Formula & Symmetry & Case & Functional & Remark & Result \\
\hline
gaseous PMe2 & - & name: dimethylphosphorus & ωB97M-V//ωB97X-D3(BJ) & - & P 3p share of the orbital emptied by vertical ionization 89 %; H 1s share of the orbital emptied by vertical ionization 10 %; root-mean-square radius of the orbital emptied by vertical ionization 1.6 Å \\
amorphous Al2O3 on amorphous InGaZnO4 & - & Ga atom (bonded to 4 O at 1.81 to 1.90 Å; 4.0 Å into the amorphous InGaZnO4 from the interface) in a stack & HSE06 ΔSCF & atoms' shifts narrowly missed their lab check; one small model of the interface & core-level Ga 2p binding-energy shift (relative to the mean line inside the amorphous InGaZnO4) 0.21 eV \\
clean amorphous InGaZnO$_4$ surface & - & N atom (bonded to 2 C and Sn) of intact adsorbed Sn(NMe2)4, adsorbed at an areal density of 0.86/nm² & r²SCAN+rVV10 & one small patch, and a learned potential made the glass & shortest bond length N-C 1.44 Å; longest bond length N-C 1.45 Å; bond length N-Sn 2.07 Å; height above the adsorbate-free surface's top heavy atom 2.5 Å \\
gaseous CHCl=CHCl & - & name: (Z)-1,2-dichloroethylene & PBE0-D3(BJ)//ωB97X-D3(BJ) & - & vertical ionization energy 9.58 eV \\
the gas-phase dissociation SnHF → SnH + F & - & - & CCSD(T)//ωB97X-D3(BJ) & not checked against measurements & bond dissociation energy at 0 K 4.94 eV \\
reaction Al(C2H5)3(g) + RuO4(g) → RuAl(s) + 3/2 C2H4(g) + 3/2 C2H6(g) + 2 O2(g) & - & - & ωB97M-V with measured sublimation enthalpies and rev-vdW-DF2's formation energy of the solid & this method missed its lab check & reaction enthalpy at 298 K -0.77 eV \\
2H-WSe$_2$ & #194 & Cl-vacancy pair (Cl$_{\mathrm{Se}}$–V$_{\mathrm{Se}}$), 2H polytype, at the measured lattice, charge +1, atom: Cl with 3 W at 2.43 Å, part of the defect & r²SCAN ΔSCF & such values missed their lab check, which had only other elements & core-level Cl 2p binding-energy shift (relative to Cl on Se's site at charge +1) 0.00 eV; initial-state part of the Cl 2p shift (relative to Cl on Se's site at charge +1) 0.01 eV; final-state (screening) part of the Cl 2p shift (relative to Cl on Se's site at charge +1) -0.01 eV \\
gas-phase reaction Se(OEt)2 → Se(OH)(OEt) + C2H4 & - & - & PBE0-D3(BJ) & - & magnitude of the transition state's imaginary frequency 1477 cm-1; C-H distance in the transition state (breaking bond) 1.329 Å; O-C distance in the transition state (breaking bond) 2.043 Å; O-H distance in the transition state (forming bond) 1.310 Å \\
Br⁻ production by DEA to gas-phase SiFCl$_2$Br with SiFCl$_2$ as the neutral fragment & - & - & B2GP-PLYP-D3(BJ)//ωB97X-D3(BJ) & not checked against measurements & thermochemical threshold energy at 0 K 0.75 eV \\
an isolated pair of neutral Ne and Re atoms & - & lowest electronic state found, head-on collision, by centre-of-mass energy & scalar-relativistic ωB97M-V & not checked against measurements; lacks spin-orbit coupling, which matters here & distance of closest approach (at 1 eV) 2.195 Å; distance of closest approach (at 3 eV) 1.841 Å; distance of closest approach (at 10 eV) 1.503 Å; distance of closest approach (at 30 eV) 1.233 Å; distance of closest approach (at 100 eV) 0.950 Å \\
Ta & #229 & Mg replacing Ta at the coherent twin interface with (112) twin plane, translated along the interface relative to the ideal geometry & r2SCAN & - & Bader charge of Mg (on the site nearest the fault plane) 1.53 e; distance from Mg to its nearest atom (on the site nearest the fault plane) 2.893 Å; Bader charge of Mg (far from the fault) 1.53 e; distance from Mg to its nearest atom (far from the fault) 2.924 Å; relaxation volume (far from the fault) 1.4 Å³ \\
gas-phase ligand-exchange reaction MoO$_2$F$_2$ + AlH$_3$ → MoH(O)$_2$F + AlH$_2$F & - & - & transition-state theory with Eckart tunneling on ωB97M-V//ωB97X-D3(BJ) & not checked against measurements; in ωB97M-V at 300 °C it's limited by collisions, so only an upper bound; overstated, as the saddle lies below the reactants; the pair may be trapped as a complex; a second search found a slower path, over a saddle & log10 of the reaction probability per collision (100 °C, high-pressure limit) 0.0; log10 of the reaction probability per collision (200 °C, high-pressure limit) 0.0; log10 of the reaction probability per collision (300 °C, high-pressure limit) 0.0; log10 of the reaction probability per collision (400 °C, high-pressure limit) 0.0 \\
polar orthorhombic HfO$_2$ & #29 & Si on the O site, site 4a, local environment Hf: 3, O: 1, mean bond length at the site 2.21 Å & DD-RSH-CAM & an unsure finite-size correction & transition level above valence band (+6/+2) 4.23 eV; transition level below conduction band (+6/+2) 2.87 eV \\
scission of surface-bound C$_2$H$_5$ into surface-bound CH$_3$ and CH$_2$ on the Co/Si termination of CoSi(100) & - & - & r²SCAN+rVV10//rev-vdW-DF2 & the same calculation in rev-vdW-DF2 missed its lab check; the slab's lower magnetic state isn't used & activation barrier from the adsorbed reactant 1.40 eV \\
a-InGaZnO (In:Ga:Zn = 4:2:3) & - & In atom (bonded to 5 O at 2.07 to 2.17 Å), quenched structure 3, no defects & r2SCAN & such values missed their lab check, which had only other elements; a learned potential made the glass & quadrupole coupling C_Q of ¹¹⁵In -254 MHz; field-gradient asymmetry η 0.56 \\
c-In$_2$O$_3$ & - & Rh on the In site, charge 0, on the In site with 6 O at 2.18 Å, atom: O with 1 Rh at 2.08 Å and 3 In at 2.16 to 2.22 Å, 2.1 Å from the defect & r²SCAN ΔSCF & such values missed their lab check & core-level O 1s binding-energy shift (relative to the perfect crystal) 0.00 eV; initial-state part of the O 1s shift (relative to the perfect crystal) 0.18 eV; final-state (screening) part of the O 1s shift (relative to the perfect crystal) -0.18 eV \\